Computed values

When a (11-20)-oriented surface of WMg3O6 [R-3] (O termination above 2 Mg, from the bulk band edges) is calculated with HSE06, the ionization energy is 7.32 eV.